We ran BEEF-vdW on TiNbCuAl₅ in P4/mmm and found that its DOS within ~0.2 eV of EF is 0.741 states/eV per atom.
We ran MS2 on ScMnCuPt in F4̄3m and found that its DOS within ~0.2 eV of EF is 0.555 states/eV per atom, its average Fermi velocity is 5.837 10⁵ m/s, its spin polarisation in the vicinity of the Fermi level is -8.30 % and its largest atomic spin magnetic moment is 4.024 Bohr magnetons.